Simulation summary

When P bound to the Ru vacancy in cubic Al1 Ru1 [#221] is calculated with r²SCAN (remark: not checked against measurements), the log10 of the vacancy concentration per host atom required to trap 50% of the P at 100 °C is -66.7, the log10 of the vacancy concentration per host atom required to trap 50% of the P at 400 °C is -37.6 and the log10 of the vacancy concentration per host atom required to trap 50% of the P at 800 °C is -24.1.
When P bound to the Si vacancy in orthorhombic Si2 Ti1 [#70] is calculated with r2SCAN+rVV10 on rescaled r2SCAN geometries (remark: not checked against measurements; a lower, broken-up form of the interstitial isn't counted), the log10 of the vacancy concentration per host atom required to trap 50% of the P at 100 °C is -71.5, the log10 of the vacancy concentration per host atom required to trap 50% of the P at 400 °C is -39.4 and the log10 of the vacancy concentration per host atom required to trap 50% of the P at 800 °C is -24.6.